* (010)-oriented ordered Mg₀.₂₅Cd₀.₂₅Zn₀.₅O surface (Amm2), slab thickness = 12.0 Å: PBE average nearest-neighbour interatomic distance 1.960 Å, film thickness (nucleus to nucleus) 10.86 Å, shortest interatomic distance d_min 1.896 Å
* (100)-oriented ordered Cd₀.₈Hg₀.₂Te surface (Imm2), slab thickness = 9.4 Å: PBE average nearest-neighbour interatomic distance 2.819 Å, film thickness (nucleus to nucleus) 7.561 Å, shortest interatomic distance d_min 2.808 Å